DFT results

[PBEsol] YSc2Zr (R-3m): elastic shear modulus = 26 GPa, Young's modulus E = 68 GPa